Computed values

According to transition-state theory with Eckart tunneling on PW6B95-D3(BJ)//ωB97X-D3(BJ), gas-phase ligand exchange between MoO2Cl2 and AlH3 to form MoH(O)2Cl and AlH2Cl (remark: not checked against measurements; in ωB97M-V at 300 °C it's limited by collisions, so only an upper bound; overstated, as the saddle lies below the reactants) has a log10 of the rate constant in cm³ molecule⁻¹ s⁻¹ (100 °C, high-pressure limit) of -9.4, a log10 of the rate constant in cm³ molecule⁻¹ s⁻¹ (200 °C, high-pressure limit) of -9.3, a log10 of the rate constant in cm³ molecule⁻¹ s⁻¹ (300 °C, high-pressure limit) of -9.3 and a log10 of the rate constant in cm³ molecule⁻¹ s⁻¹ (400 °C, high-pressure limit) of -9.5.